Simulation summary

We ran PBEsol on Cd₃MgTe₆Zn₂ [P3m1] and found that its formation energy is -0.4 eV/atom.
We ran PBEsol on Ge₂LaNi₂ [I4/mmm] and found that its formation energy is -0.7 eV/atom.
When CuGaSeTe [I4mm] is calculated with rev-vdW-DF2, the formation energy is -0.1 eV/atom.
We ran PBE+U on CrLiO₄Si [Pnma] and found that its formation energy is -2.8 eV/atom.
When CuF₂O₂V [P2₁/c] is calculated with PBE+U, the formation energy is -2.2 eV/atom.
When B₄MnTa [Pmmm] is calculated with PBE, the formation energy is -0.4 eV/atom.
We ran PBE on C₂MoZr [R-3m] and found that its formation energy is -0.5 eV/atom.
We ran PBE+D3(BJ) on Cd₅F₅LiO₃ [R3m] (remark: doubtful: it includes the strain energy of another functional's geometry) and found that its formation energy is -1.7 eV/atom.
We ran WC on TiHfSi [P63/mmc] and found that its formation energy is -0.6 eV/atom.
We ran LDA on Pb4Ge3Sn [Pmm2] and found that its formation energy is 0.2 eV/atom.
We ran PET-OMAD-S (machine-learned potential) on Al₇Zn [P4/mmm] and found that its formation energy is 0.0 eV/atom.
We ran r2SCAN+rVV10 on CdO₂Sn [Cm] (remark: doubtful: it includes the strain energy of another functional's geometry) and found that its formation energy is -1.2 eV/atom.
When NaH2Sb3O9 [P-1] is calculated with PBEsol, the formation energy is -1.3 eV/atom.
When C₃CoMn₅Rh₆ [Pmma] is calculated with PBE, the formation energy is 0.2 eV/atom.
When BaSrTiSnO6 [P4/nmm] is calculated with PBE, the formation energy is -2.7 eV/atom.
We ran PBEsol on O₆Pt₃Te [R3] and found that its formation energy is -0.3 eV/atom.